Computed values

According to r²SCAN, La<sub>6</sub>Co<sub>13</sub>In [I4/mcm, no. 140] has a ρ of 7.46 g/cm^3, a formation energy with respect to competing phases of 18 meV per atom, a cohesive energy per atom of 4.46 eV atom⁻¹ and a N(E<sub>F</sub>) of 0.68 per eV per atom.